{"compound": "Zn₂Cd₂OTe₃", "space_group": "C2, no. 5", "method": "mBJ", "calculated smallest direct gap [eV]": 1.060}